DFT results

With r2SCAN with semicore states, we obtain for a Zn atom (bonded to 4 O at 1.90 to 2.01 Å) in low-density amorphous InGaZnO₄ (5.24 g/cm³) (defect-free, melt-quenched sample 3) (remark: such values missed their lab check; a learned potential made the glass) a quadrupole coupling C_Q of ⁶⁷Zn of -14.7 MHz.